Computed values

Compound; System; Method; Number of selenium vacancies remaining; Number of tungsten vacancies remaining; Residual misplaced atom count (interstitial, shifted or anti-site); Number of atoms that replaced another atom of the same element; Distance between the initial and final positions of the primary knock-on atom (PKA) [Å]
Se2W; primary W recoil, 2H, bonded to 6 Se, 150-atom periodic cell, 0 K, lattice optimised with r2SCAN+rVV10, four-index PKA direction [1 -0.71 -0.29 -0.73], 24° from the closest bond, path 1.0 Å from the Se atom lying 2.3 Å ahead, ER = 32.6 eV (single run); r2SCAN molecular dynamics; 1; 1; 3; 1; 3.8